First-principles data

formula; space group; case; functional; remark; result
Ca3Nb2O8; R-3m; -; DFT (LDA); doubtful; direction-averaged hole mass m_h (harmonic mean) 1.884 mₑ
In3GaSe3S; Cm; -2% biaxial strain in the (100) plane; r²SCAN+D3(BJ); -; "direction-averaged hole mass m_h (harmonic mean) 0.329 mₑ; strain-induced change in total energy 7.098 meV/atom; average in-plane normal stress (+ tensile, − compressive) -2.081 GPa"
Pb3Cd2S5; I4/mmm; -; DFT-PBEsol; -; direction-averaged hole mass m_h (harmonic mean) 0.214 mₑ
InAl3P4; Amm2; on the lattice of GaAl3P4; GLLB-SC; -; direction-averaged hole mass m_h (harmonic mean) 0.360 mₑ
SrO; P63/mmc; +2% biaxial strain in the (11-20) plane, other dimensions held; DFT (LDA); -; "direction-averaged hole mass m_h (harmonic mean) 0.759 mₑ; strain-induced change in total energy 9.261 meV/atom; average in-plane normal stress (+ tensile, − compressive) 4.593 GPa"
SrCdH4F8; F222; -; DFT-HSE06; doubtful; direction-averaged hole mass m_h (harmonic mean) 2.809 mₑ
SnO; Pca21; +3% uniaxial strain along [100]; rev-vdW-DF2; -; "direction-averaged hole mass m_h (harmonic mean) 1.111 mₑ; median optical excitation energy 4.241 eV; strain-induced change in total energy 1.747 meV/atom; uniaxial tensile stress (negative in compression) 1.162 GPa"
InB3N4; Amm2; +1.5% biaxial strain in the (010) plane; DFT-r2SCAN; -; "direction-averaged hole mass m_h (harmonic mean) 0.629 mₑ; strain-induced change in total energy 6.783 meV/atom; average in-plane normal stress (+ tensile, − compressive) 7.548 GPa"
LaF3; P63/mmc; -; BEEF-vdW; -; direction-averaged hole mass m_h (harmonic mean) 1.399 mₑ
Pb2Zn4SSe5; Cm; -; DFT-r2SCAN; -; direction-averaged hole mass m_h (harmonic mean) 0.446 mₑ
ScInS2; R3m; -; optB86b-vdW; doubtful: the gap is so narrow that the bands may be inverted; direction-averaged hole mass m_h (harmonic mean) 0.311 mₑ
Cs2NaIrCl6; Fm-3m; on the lattice of Cs2AgIrCl6; DFT-PBEsol; -; direction-averaged hole mass m_h (harmonic mean) 2.374 mₑ